{"formula": "an isolated pair of neutral Rb and I atoms", "case": "lowest electronic state found, relative to the separate atoms", "xc": "scalar-relativistic r²SCAN", "remark": "not checked against measurements", "two-body interaction energy at 2.2 Å separation [eV]": 2.066, "two-body interaction energy at 2.4 Å separation [eV]": -0.828, "two-body interaction energy at 2.6 Å separation [eV]": -2.392}
{"formula": "polar o-HfO2 with 6.25% of the cations replaced by Sc and 1.56% of the O sites left vacant as compensation", "case": "Hf30Sc2O63 SQS (one configuration), (001) film, in-plane strain +3% biaxial, single domain, long axis labelled 1, polarization axis labelled 3 with its sense taken from the fluorite parent", "xc": "r²SCAN+rVV10", "remark": "not checked against measurements", "piezoelectric stress constant e33 [C/m²]": -2.34, "piezoelectric stress constant e31 [C/m²]": -3.83, "piezoelectric stress constant e32 [C/m²]": -2.07, "piezoelectric stress constant e15 [C/m²]": -0.76, "piezoelectric stress constant e24 [C/m²]": 0.25}
{"formula": "polar dissociation of an isolated C2HF3 molecule to C2F3⁺ and H⁻ by electron impact", "case": "parent molecule: trifluoroethylene", "xc": "ωB97M-V//ωB97X-D3(BJ)", "remark": "not checked against measurements; a ground state's spin is unsure", "thermochemical onset at 0 K [eV]": 14.15}
{"formula": "SiO2 film on (11-20)-oriented 4H-SiC", "case": "C atom (bonded to 4 Si at 1.83 to 1.91 Å; 1.9 Å from the defect's centre; 2.3 Å into the 4H-SiC from the interface) at a Si dangling bond (backed by three C) (charge -1; 0.6 Å into the 4H-SiC from the interface) in a stack", "xc": "HSE06 ΔSCF", "remark": "atoms' shifts narrowly missed their lab check; one small model of the interface", "ΔBE(C 1s) vs. the interior average of defect-free 4H-SiC [eV]": -1.22}
{"formula": "the gas-phase dissociative ionization e⁻ + Si(nPr)(OMe) → Si(OMe)⁺ + nPr + 2 e⁻", "xc": "ωB97M-V//ωB97X-D3(BJ)", "remark": "not checked against measurements", "thermochemical onset at 0 K [eV]": 9.06}
{"formula": "unsaturated bond on a Ga atom bonded to three N atoms, close to the interface of Si3N4 on the polar faces of GaN", "case": "Si3N4/GaN interface 1, gallium-polar (0001) orientation of the GaN, 0.6 Å into the GaN", "xc": "hybrid DFT (HSE06)", "remark": "one site in one model; a metastable level; the defect moves or rebonds away from this site; this method failed its lab check on Si and SiC; includes rebonding", "vertical trap level above EV of GaN, charge state 0 → -1 [eV]": 3.84, "total mass-weighted displacement, 0/-1 [amu^½ Å]": 6.2}
{"formula": "hydroxylated monoclinic ZrO2 (-111) surface with a bridging OH density of 4.5 nm⁻²", "case": "reaction [C4H8O]H* + HfCl4 → [C4H8O]HfCl3* + HCl at a full inhibitor layer of butanal (bound by butanal + H* → C4H9O*; 3.0 per nm²), less one molecule per cell,, 1.33 nm² supercell", "xc": "ωB97M-V//r²SCAN+rVV10", "remark": "not checked against measurements; an unconfirmed saddle", "ΔE‡ relative to the separated reactants [eV]": -0.77, "activation energy from the adsorbed state [eV]": 2.51}
{"formula": "low-density a-InGaZnO4 model with ρ = 5.24 g·cm⁻³", "case": "In atom (bonded to 5 O; 3.32 Å from the defect) at an O vacancy (charge 0; the missing O was bonded to 2 Ga and 1 Zn; nearest metals Ga at 1.4 Å, Ga at 1.6 Å, Zn at 2.2 Å, Ga at 3.3 Å and In at 3.3 Å)", "xc": "HSE06 on r²SCAN geometries", "remark": "such values missed their lab check, which had only other elements; a learned potential made the glass", "¹¹⁵In quadrupolar coupling constant C_Q [MHz]": 269}
{"formula": "ScF3(100) (6-fold coordinated site)", "case": "reaction Sc(acac)* + F* + Sn(acac)2(g) → Sc(acac)2* + SnF(acac)(g) at a top Sc atom (originally bonded to 6 F), 1.62 nm² surface cell", "xc": "rev-vdW-DF2//r²SCAN+rVV10", "remark": "not checked against measurements; a state may be metastable; crowded by its periodic images", "ΔE_rxn for the ligand-uptake step [eV]": -0.02}
{"formula": "polar orthorhombic (Pca21) ZrO2 with In on 6.25% of the cation sites and Nb on 6.25% of the cation sites", "case": "fully relaxed Zr28In2Nb2O64 supercell, one special quasi-random structure", "xc": "DFT (LDA)", "mean strain-clamped static permittivity, electronic plus ionic": 25.0, "εa at fixed strain (static, long axis)": 21.7, "εb at fixed strain (static)": 27.3, "κ along the polar axis c (static, fixed strain)": 26.1}
{"formula": "H interstitial defect in the vicinity of the monoclinic HfO2(001)/a-SiO2 interface", "case": "z = 1.5 Å into a-SiO2 (z = 0 at interface 1), nearest bonded atoms 1 O at q = +1 and 1 Si at q = -1", "xc": "HISS", "remark": "one site in one model; shallow levels aren't counted", "q_stable at EF = E_VBM of monoclinic HfO2 [e]": 1, "charge state of lowest formation energy, Fermi level at the CBM of monoclinic HfO2 [e]": -1}
{"formula": "tetragonal (P42/nmc) ZrO2 doped with 12.5 at.% Ce (cation basis)", "case": "epitaxial constraint: polar phase (001), biaxial strain +2%, orientation of lowest energy for this phase, 1 SQS, Zr28Ce4O64", "xc": "DFT-PBEsol", "remark": "not checked against measurements; the tetragonal cell is distorted, and is tetragonal only on average", "shortest cell edge in the pseudocubic setting [Å]": 5.171, "middle pseudocubic lattice parameter [Å]": 5.204, "maximum pseudocubic lattice parameter [Å]": 5.395}
{"formula": "single gas-phase pair of neutral S and Zn atoms", "case": "zero of energy at infinitely separated atoms, lowest electronic state obtained", "xc": "scalar-relativistic ωB97M-V", "remark": "not checked against measurements", "two-body interaction energy at 1.1 Å separation [eV]": 40.92, "two-body interaction energy at 1.2 Å separation [eV]": 26.00, "two-body interaction energy at 1.3 Å separation [eV]": 16.03, "two-body interaction energy at 1.4 Å separation [eV]": 9.355, "two-body interaction energy at 1.5 Å separation [eV]": 4.944, "two-body interaction energy at 1.6 Å separation [eV]": 2.105}
{"formula": "α-quartz SiO2", "sg": "P3221", "case": "Cr on Si's site, charge -1, spin 3/2, about C2 symmetry, nucleus: O with 1 Si at 1.57 Å and 1 Cr at 1.85 Å, 1.85 Å from the atom with the most spin, mean of 2 alike", "xc": "hybrid DFT (HSE06)", "l = 1 component of the spin population in the atom's PAW sphere [electrons]": 0.021}
{"formula": "[NbOCl2(OH)3]2- (solvent: water)", "case": "distorted octahedral coordination, spin singlet", "xc": "B3LYP-D4/C-PCM with no outer waters", "distance from the most positive H to its bonded O atom [Å]": 0.970, "zero-point vibrational energy [kJ/mol]": 112.4, "CN(Nb)": 6}
{"formula": "Cu (copper)", "sg": "#225", "case": "[010] step on the (100) surface, unreconstructed monatomic step, vicinal (301) surface, terrace width 5.3 Å, Cu atom with coordination number 11 (cutoff 3.03 Å)", "xc": "DFT-PBEsol", "displacement u⊥ from the bulk lattice site (normal to the vicinal plane, positive outwards) [Å]": 0.05, "average bond length change relative to bulk [%]": -0.4, "centre of the occupied d band (εd − EF) [eV]": -2.81}
{"formula": "gas-phase dissociative electron attachment e⁻ + Re(NMe2) → Re + NMe2⁻", "xc": "r²SCAN-D4//ωB97X-D3(BJ)", "remark": "not checked against measurements", "thermochemical onset at 0 K [eV]": 2.00}
{"formula": "a single Co adatom on Nb(110)", "xc": "r²SCAN+rVV10", "remark": "functionals disagree on its spin", "dTS(ad–Nb), shortest, lowest-barrier hop [Å]": 2.43, "zTS − z_top(clean) for the lowest-barrier hop [Å]": 1.86, "Bader charge at the transition state for the most favourable hop [e]": -0.46, "size of the adatom's Hirshfeld spin moment at the activated state of the easiest hop [Bohr magnetons]": 1.89}
{"formula": "polar orthorhombic Pca2₁ Hf0.5Zr0.5O2 with an O vacancy at the 180° domain wall on (100)", "case": "with the tetragonal pattern reversed and the polar layers in register, cations ordered in planes that alternate along c, charge +1, defect at (0.25, 0.75, 0.25) of the non-polar parent's cell, 3-fold O site, one defect per 51 Å² of wall, wall moving with oxygen crossing the cation plane", "xc": "r²SCAN+rVV10", "remark": "not checked against measurements", "pristine-wall migration barrier for the same area of wall [eV]": 0.112}
{"formula": "TiSb2 (titanium diantimonide)", "sg": "#140", "xc": "DFT (r2SCAN)", "length of lattice vector a [Å]": 6.697, "lattice constant c [Å]": 5.802, "observed": "a = 6.65, c = 5.8 Å (CuAl2 type (C16))"}
{"formula": "the reaction Cu(CH3)* + H* → Cu* + CH4* on Al-terminated θ-CuAl2(001)", "xc": "r²SCAN+rVV10//rev-vdW-DF2", "remark": "this method puts whole depositions too far uphill; the surface itself rearranges", "reaction energy with each species adsorbed separately [eV]": -0.50}
{"formula": "thermal ALD, film: MoSi2, starting surface: tetragonal MoSi2(112), Si-terminated, pulse sequence: MoO2Cl2, SiH3CH3", "case": "doses: 10 Pa for 2 s then 100 Pa for 10 s, with 5 s purges", "xc": "a mean-field microkinetic model on rev-vdW-DF2 (worse than guessing on published processes)", "remark": "this model missed its lab check; some by-products' volatility is assumed; saturation is unsure, as dense layers rebuild the surface; no growth of MoSi2, with solid C favoured; that may be false, as this functional puts deposition too far uphill; not yet steady", "net growth per cycle of molybdenum at a deposition temperature of 300 °C [atoms/nm²]": 0.00, "net growth per cycle of silicon at a deposition temperature of 300 °C [atoms/nm²]": 0.045}
{"formula": "beta-Si3N4", "sg": "P63/m", "case": "Au on Si's site", "xc": "r²SCAN with HSE06 band edges", "remark": "such peaks were too low in GaN", "vertical emission energy for radiative electron capture by the -1 state [eV]": 2.53}
{"formula": "MoP", "sg": "P-6m2", "case": "free-standing 1.11 nm thick (0001) film, 7 atomic layers, both faces Mo-terminated, with 5.5 F atoms/nm² adsorbed in an ordered layer on the top face, 300 K, current along [11-20], by projection on atomic spheres", "xc": "DFT (r2SCAN)", "remark": "magnetic here, unlike the bulk, perhaps spuriously; functionals differ widely on its moments", "G_layer/G_total (ballistic, layer 6 from the top, P) [%]": 0.8, "G_layer/G_total (ballistic, layer 7 from the top, Mo) [%]": 22.6}